Calculated properties

O vacancy close to the Si(110)/SiO$_2$ interface, 2.4 Å from interface 1 in a-SiO$_2$, coordinated by 2 Si by HSE (remark: one site in one model; a metastable level; not converged with the cell's size; this method missed its lab check; includes rebonding) -> mass-weighted structural difference between the equilibrium geometries in charge states +2 and +1 10.6 amu^½ Å
the aqueous cleavage of the Si-B bond of SiH2(OH)-BH3⁻ (a cluster model of boron-doped silicon) by F⁻ with NH4⁺, 3 further explicit waters, etchant at 1 mol/L, its parts already together, direct path with no adduct by LC-ωPBE-D3(BJ)/SMD//B3LYP-D4 (remark: this method missed its lab check; the change with temperature is unreliable) -> log10 of the Eyring rate constant per bond (s⁻¹) at 80 °C and 1 M preassociated etchant -7.3
gaseous AsOBr, name: bromooxoarsenic by binary-encounter-Bethe (BEB) theory on G0W0 levels//ωB97X-D3(BJ) (remark: not checked against measurements) -> σ$_{ion}$ (total, electron impact, 100 eV) 8.85 Å², σ$_{ion}$ (total, electron impact, 200 eV) 6.88 Å², σ$_{ion}$ (total, electron impact, 500 eV) 3.97 Å², σ$_{ion}$ (total, electron impact, 1000 eV) 2.38 Å²
diamond cubic elemental silicon, Pd$_{\mathrm{i}}$, zero net charge by r2SCAN + T-matrix (remark: not checked against measurements; rough, as an atom is too loosely held to be harmonic) -> lowest resonance frequency of phonon scattering from scattering phase shifts, sharp and broad resonances alike 1.2 THz
hydroxylated monoclinic HfO$_2$($\bar{1}$11) surface (2.3 terminal OH/nm², 2.3 bridging OH/nm²), Si atom (in C4H11O3Si; bonded to 3 O, and to 2 O of the surface) of the adsorbed product of the step O-Si(OEt)3* + H2O → O-Si(OH)(OEt)2* + EtOH (earlier: Si(OEt)4 binds at O-H and loses OEt as EtOH), θ = 0.76 nm⁻² by HSE06 ΔSCF on r2SCAN+rVV10 geometries (remark: its lab check passed, but had no case like this; the product may have lower forms) -> E$_B$(Si 2p3/2) (adsorbate-free surface E$_{vac}$ = 0, calibrated to one experimental line) 107.30 eV
substrate-free HfO$_2$ film 6 cation layers thick, cut parallel to the (001) plane of the monoclinic P21/c crystal, 2×1 cell, bare faces, 1 beryllium in place of hafnium and 1 oxygen vacancy per 53 Å² cell, dopants in the first cation layer from the surface by one-shot HSE06 on r2SCAN+rVV10 orbitals and geometries (remark: not checked against measurements) -> E$_{sol}$(Be) per Be, wurtzite BeO absorbed, monoclinic HfO$_2$ expelled 0.544 eV per Be
SiH$_2$I$_2$ on a GaN(0001) slab with NH$_2$ on three out of four top Ga atoms and NH$_3$ on the others, intact molecule, surface coverage 0.95 nm^-2 by r2SCAN+rVV10 (remark: the slab has an unscreened polarization field) -> deformation energy of the surface 0.00 eV, adsorbate preparation energy 0.00 eV, interaction energy (E$_{int}$) of the distorted fragments, adsorbate and surface -0.46 eV, ΔE$_c$,nl on adsorption (nonlocal dispersion term) -0.30 eV, ΔZPVE upon adsorption 0.01 eV, highest normal-mode wavenumber of the adsorbate in the harmonic approximation 2260 1/cm
gaseous RuCl4, name: ruthenium tetrachloride by binary-encounter-Bethe (BEB) theory on G0W0 levels//ωB97X-D3(BJ) (remark: not checked against measurements; a ground state's spin is unsure) -> Maxwellian EII rate coefficient at kT_e = 2 eV 3.9e-16 m³/s, Maxwellian EII rate coefficient at kT_e = 3 eV 3.5e-15 m³/s, Maxwellian EII rate coefficient at kT_e = 5 eV 2.5e-14 m³/s, Maxwellian EII rate coefficient at kT_e = 10 eV 1.3e-13 m³/s
gas-phase Al(CH$_3$CH(CH$_3$)O)(CH$_3$)I + HI → Al(CH$_3$CH(CH$_3$)O)I2 + CH$_4$ by transition-state theory with Eckart tunneling on ωB97M-V//ωB97X-D3(BJ) (remark: this method missed its lab check on rates) -> base-10 logarithm of the high-pressure-limit probability of reaction per collision at 100 °C -9.6, base-10 logarithm of the high-pressure-limit probability of reaction per collision at 200 °C -8.6, base-10 logarithm of the high-pressure-limit probability of reaction per collision at 300 °C -7.9, base-10 logarithm of the high-pressure-limit probability of reaction per collision at 400 °C -7.4
Mg-substituted polar orthorhombic HfO$_2$ with Mg on 6.25% of cation sites and 3.12% of the O sites vacant to compensate it, (111) layer, 0% biaxial strain, one quasi-random Hf$_{30}$Mg$_2$O$_{62}$ structure, lowest polarization-inversion path found with no constraint on the path, 32 formula units by GGA-PBEsol (remark: not checked against measurements) -> energy barrier for polarization reversal 36.2 meV per formula unit
the gas-phase reaction MoH2Cp2 + Si(OCH3)(OSiH3)3 → MoH(OSi(OSiH3)3)Cp2 + CH4, second reactant: a molecular model of a methoxy group; surface modeled: silica by PW6B95-D3(BJ)//ωB97X-D3(BJ) (remark: not checked against measurements) -> enthalpy change at 298 K from the separated reactants to the singlet activated complex of step 1 of 2 255.1 kJ mol⁻¹
wurtzite AlN (space group P63mc), Ca on Al's site next to Mg on Al's site, in its lowest form at each charge by HSE (remark: the spin is unsure; not checked against measurements) -> V$_{rel}$ (q = +1, E$_F$ = VBM) 17.0 Å3, relaxation volume in charge state +1 with the Fermi level at the conduction band minimum 24.0 Å3, formation energy shift per percent of tensile biaxial (001) strain, q = +1, at E$_F$ = E$_V$ -317 meV/%, dE_f/dε (uniaxial stress ∥ [100], tensile ε > 0, q = +1, E$_F$ = E$_{VBM}$) -113 meV/%
H interstitial in amorphous In-W-O (In:W = 5:1), structure 5, 165 atoms per cell, E$_F$ = E$_C$, μ = ½E(H$_2$) by HSE06 (relaxed in HSE06) (remark: a learned potential made the glass; the activation energy is too high, to judge by measurements on In-Ga-Zn oxides) -> ΔE$_f$(min) + ΔE$_m$(long-range) for charge state +1 0.37 eV
aqueous-phase Si–H hydrolysis by H2O in the SiH(SiH$_3$)(OH)-H cluster model of Si, in neat water with 3 additional explicit waters, associative route by PBE0-D3(BJ)/SMD//B3LYP-D4 (remark: this method missed its lab check; the change with temperature is unreliable) -> log10 of the Eyring rate constant per bond (s⁻¹) in pure water at 80 °C -2.0, log10 of the Eyring rate constant per bond (s⁻¹) in pure water at 160 °C -0.8
substitutional C on the Si site near the SiO$_2$/4H-SiC(11$\bar{2}$0) interface, 6.8 Å into the 4H-SiC from interface 1 by TASK (remark: one site in one model; shallow levels aren't counted) -> energetically favored charge state across the whole 4H-SiC bandgap 0.00 e
CuAl$_2$ (copper dialuminide) (space group #140), random distribution of Ti on the Al sublattice, 4% of Al sites, equivalent to 2.9 per 100 total lattice sites, no thermal vibrations, isotropic average by r2SCAN + Kubo-Greenwood on PBEsol geometries -> ρ$_0$ 31.4 μΩ-cm, concentration-normalised residual resistivity of the defects 11 μΩ cm per % of sites
monoclinic zirconium oxide (space group #14), v$_{\mathrm{O}}$–Ga$_{\mathrm{Zr}}$ center, lowest formation energy configuration for each q by HSE (remark: not checked against measurements) -> V$_{rel}$ (q = +1, E$_F$ = VBM) -3.7 Å3, relaxation volume in charge state +1 with the Fermi level at the conduction band minimum -4.2 Å3, formation energy shift per percent of tensile biaxial (001) strain, q = +1, at E$_F$ = E$_V$ 130 meV/%, dE_f/dε (uniaxial stress ∥ [100], tensile ε > 0, q = +1, E$_F$ = E$_{VBM}$) 45 meV/%
α-Al2O3 (space group R-3c), Mg on Al's site next to interstitial Cu, charge -1, spin 1/2, about C3 symmetry, nucleus: O with 3 Al at 1.79 to 1.88 Å and 1 Cu at 2.14 Å, 2.38 Å from the atom with the most spin, mean of 3 alike by HSE (remark: this charge is never the stable one) -> ¹⁷O isotropic hyperfine coupling constant -174 MHz, uniaxial hyperfine constant b of the oxygen-17 nucleus (A∥ = a + 2b) -15.2 MHz, Voronoi spin population of the atom 0.107 electrons, atomic s spin population ρ$_s$ (PAW sphere) 0.018 electrons, l = 1 component of the spin population in the atom's PAW sphere 0.070 electrons
the gas-phase ion-pair formation e⁻ + La(NH2)(OiPr)2 → La(OiPr)2⁺ + NH2⁻ + e⁻ by PBE0-D3(BJ)//ωB97X-D3(BJ) (remark: not checked against measurements) -> E$_{th}$ (thermochemical, 0 K) 7.87 eV
amorphous InGaO_x (In/Ga = 1/2), O atom (neighbours Ga at 1.88 Å (which has 5 O), In at 2.16 Å (5 O), In at 2.20 Å (5 O), Ga at 2.20 Å (5 O); 1.39 Å from the defect) at an O vacancy (charge 0; the missing O was bonded to 2 In and 2 Ga; nearest metals In at 1.8 Å, Ga at 2.1 Å, Ga at 2.1 Å, In at 2.6 Å and Ga at 3.3 Å), smeared by 1 eV, energy axis anchored to the peak position measured for ZnO by r2SCAN with a full core hole (remark: not checked against measurements; a learned potential made the glass) -> O K-edge XAS peak cross-section (1st of 4 peaks) 1.23 Mb, O K-edge absorption cross section at the 2nd of 4 peaks 1.08 Mb, σ$_{peak}$ (O K-edge XAS, peak 3 of 4) 0.60 Mb, photoabsorption cross-section σ at O K-edge peak 4 of 4 0.46 Mb
polar o-Hf$_{0.5}$Zr$_{0.5}$O$_2$ co-doped with cation-site Sc (6.25%) and anion-site H (3.12%), fully relaxed, single Hf$_{15}$Zr$_{15}$Sc$_2$O$_{62}$H$_2$ SQS by r2SCAN+rVV10 (remark: not checked against measurements) -> bulk modulus (Voigt–Reuss–Hill average) 216 GPa, polycrystalline shear modulus in the Hill approximation 111 GPa
α-cristobalite SiO$_2$(101) surface with 4.9 NH$_2$/nm², band of the Hf-N stretch of N bonded to two C and Hf (mixed with the rock of NH2 bonded to Hf and Si; the lower in wavenumber of 2 such; one mode per cell) at the reacting site after the step N-H* + Hf(NEtMe)4 → N-Hf(NEtMe)3* + HNEtMe, 1.6 nm² surface cell by rev-vdW-DF2 (remark: one of several forms of this termination; the product may have lower forms) -> average interatomic distance in the bonds that stretch 2.070 Å
threefold-coordinated Si atom bonded to two O and one Si near the interface of SiO$_2$ on Si$_{0.75}$Ge$_{0.25}$(110) strained to the in-plane lattice constant of Si, 1.4 Å into the amorphous SiO2 from interface 1, total charge -1, reaction: Si-H → H in one of that atom's back bonds by HSE (remark: one path at one site in one model; the bonds that change differ from those named; this method missed its lab check) -> energy of the transition state relative to the neutral passivated site alone and an electron at the conduction edge of Si0.75Ge0.25 2.86 eV
bare (0001) β-Si$_3$N$_4$, surface Si atom (bonded to 3 N, and to O of the adsorbate; 0.2 Å below the adsorbate-free surface's top heavy atom) beside intact adsorbed Ti(OiPr)4, θ = 0.67 nm⁻² by r2SCAN+rVV10 (remark: the surface is metastable, as it has a lower form) -> minimum Si–N bond length 1.63 Å, Si-N bond length (max) 1.79 Å, Si(surface)-O(adsorbate) bond distance 1.73 Å
bare Co(0001), surface Co atom (bonded to H and 9 Co; 0.1 Å above the adsorbate-free surface's top heavy atom) beside intact adsorbed SiH(NMe2)3, coverage 1.19 per nm² by r2SCAN+rVV10 (remark: at best metastable, as a reacted form is lower) -> bonded Co–H distance 1.68 Å, shortest Co–Co bond length 2.46 Å, longest Co–Co bond 2.50 Å
the gas-phase dissociative electron attachment e⁻ + ZrF3(NMe2) → ZrF3 + NMe2⁻ by CCSD(T)//ωB97X-D3(BJ) (remark: not checked against measurements) -> E$_{th}$ (thermochemical, 0 K) 3.45 eV
trigonal yttrium oxide fluoride, Si$_{\mathrm{F}}$ by r²SCAN (remark: this charge state isn't settled) -> net atomic charge of Si from Bader analysis, defect charge state -1 -0.68 e
clean Al(111), ordered monolayer of the phosphonic acid C18H39O3P (R-PO(OH)2 → RPO3H* + ½ H2, R = octadecyl), 4.84 molecules/nm², 1 per cell by rev-vdW-DF2 (remark: this kind of calculation missed its lab check; such changes were mostly too negative; a thicker slab binds a little more weakly) -> work function difference (coated minus uncoated) -2.10 eV
otherwise clean (110)-oriented AlSb surface, reaction AsH3(g) + CH3* → AsH2* + CH4(g) (exchange with a surface group; the molecule's H atom bonds to the surface group's C atom, and the rest of the molecule stays on the surface) at a surface Al atom, neighbouring Sb site occupied by H, cell area 1.61 nm² by transition-state theory on r2SCAN+rVV10 (remark: not checked against measurements) -> log10 of the reaction rate per free site in s⁻¹ from the gas at 1 Torr and 400 °C 0.4, log10 of the reaction rate per free site in s⁻¹ from the gas at 1 Torr and 550 °C 0.6, log10 of the reaction rate per free site in s⁻¹ from the gas at 1 Torr and 700 °C 0.8, log₁₀ of the first-order rate constant for reaction from the adsorbed state, in s⁻¹, at 400 °C 4.7, log₁₀ of the first-order rate constant for reaction from the adsorbed state, in s⁻¹, at 550 °C 5.9, log₁₀ of the first-order rate constant for reaction from the adsorbed state, in s⁻¹, at 700 °C 6.8
interstitial hydrogen near the interface of a HfO$_2$/SiO$_2$ stack on Si$_{0.75}$Ge$_{0.25}$(001) strained to the Si lattice, 0.1 Å into the Si0.75Ge0.25 from interface 1, the upper (001) face of Si0.75Ge0.25 against SiO2, bonded to 1 Ge + 1 Si at charge +1, bonded to 1 Si at charge -1 by HSE (remark: one site in one model; this method missed its lab check) -> isotropic part of the 73Ge hyperfine tensor at the atom with the largest spin, charge state 0 -112.6 MHz
IrAl intermetallic (space group #221), randomly located nitrogen interstitial defects (N_i), concentration of 11.8 per 100 lattice sites, initially placed at the site identified by a DFT search by GGA-PBEsol (remark: the interstitials may not be on their most stable site; many interstitials left their starting site; not fully relaxed) -> typical nearest-neighbor distance d(N–N) 2.85 Å, typical nearest-neighbor distance from N to Al 1.86 Å, typical nearest-neighbor distance from N to Ir 2.02 Å, typical nearest-neighbor distance d(Al–Al) 2.89 Å, typical nearest-neighbor distance from Al to Ir 2.50 Å, typical nearest-neighbor distance d(Ir–Ir) 2.86 Å
thermal ALD of PtSi on Si-terminated PtSi(011) (axes b < a < c) from Pt(CH3)3Cp, then SiH4, then H2, doses: 10 Pa for 2 s then 100 Pa for 10 s then 100 Pa for 10 s, with 5 s purges by a mean-field microkinetic model on r2SCAN+rVV10//rev-vdW-DF2 (worse than guessing on published processes) (remark: this model missed its lab check; the model has no sink for the precursor's carbon, so any that stays limits growth; saturation is unsure, as dense layers rebuild the surface; no growth of PtSi; that may be false, as this functional puts deposition too far uphill) -> net growth per cycle of platinum at a deposition temperature of 100 °C 0.00 atoms/nm², net growth per cycle of silicon at a deposition temperature of 100 °C 0.00 atoms/nm², net growth per cycle of platinum at a deposition temperature of 200 °C 0.00 atoms/nm², net growth per cycle of silicon at a deposition temperature of 200 °C 0.00 atoms/nm²